HfRu$_{2}$Sb$_{2}$ in No. 139 was studied in DFT-PBEsol (remark: without LO-TO splitting), where its highest-frequency Γ mode without LO–TO splitting equals 281 1/cm. Within DFT-r2SCAN, CaPN in P21/m (remark: without LO-TO splitting) is found to have a highest-frequency Γ mode without LO–TO splitting of 969 1/cm. Within PET-MAD-S 1.6 (machine-learned potential), ZrMo$_{2}$Si$_{6}$ in No. 21 (remark: without LO-TO splitting) is found to have a highest-frequency Γ mode without LO–TO splitting of 415 1/cm. HfNb$_{2}$N in No. 129 was studied in DFT-PBEsol (remark: without LO-TO splitting), where its highest-frequency Γ mode without LO–TO splitting equals 558 1/cm. Within DFT-r2SCAN, CaY3Pt4Cd2 in C2 (remark: without LO-TO splitting) is found to have a highest-frequency Γ mode without LO–TO splitting of 222 1/cm. Within DFT-PBEsol, CoMoN$_{2}$ in No. 194 (lattice fixed to that of CdMoN$_{2}$) (remark: without LO-TO splitting) is found to have a highest-frequency Γ mode without LO–TO splitting of 533 1/cm. CaCdLaAg in No. 99 was studied in DFT-HSE06 (remark: without LO-TO splitting), where its highest-frequency Γ mode without LO–TO splitting equals 156 1/cm. Within MACE-MPA-0+D3(BJ) (machine-learned potential), LuAlCl$_{6}$ in No. 5 (remark: without LO-TO splitting) is found to have a highest-frequency Γ mode without LO–TO splitting of 352 1/cm. Within HISS, HfZrIn in No. 129 (remark: without LO-TO splitting) is found to have a highest-frequency Γ mode without LO–TO splitting of 184 1/cm. LiLuSTe in P3m1 was studied in LDA+SOC (remark: without LO-TO splitting), where its highest-frequency Γ mode without LO–TO splitting equals 407 1/cm. Ag$_{2}$HgSnS$_{4}$ in No. 121 (+1% strain applied along the [001] axis) was studied in optB88-vdW (remark: without LO-TO splitting), where its highest-frequency Γ mode without LO–TO splitting equals 302 1/cm. Ge2P2Te5 in P-3m1 was studied in rVV10 (remark: without LO-TO splitting), where its highest-frequency Γ mode without LO–TO splitting equals 243 1/cm. Within DFT-PBEsol, BaEu$_{4}$Y in No. 123 (lattice fixed to that of BaEu$_{4}$Ca) (remark: without LO-TO splitting) is found to have a highest-frequency Γ mode without LO–TO splitting of 103 1/cm. Within DFT-r2SCAN, CrPtS2 in R-3m (remark: doubtful: it relaxed to a cell whose proportions differ from the given one's by over 8%; without LO-TO splitting) is found to have a highest-frequency Γ mode without LO–TO splitting of 452 1/cm. Within DFT-PBEsol, BaAg2GaGe in I4mm (remark: without LO-TO splitting) is found to have a highest-frequency Γ mode without LO–TO splitting of 186 1/cm. half-Heusler TiIrAs in No. 216 (2 GPa) was studied in DFT-PBEsol (remark: without LO-TO splitting), where its highest-frequency Γ mode without LO–TO splitting equals 260 1/cm.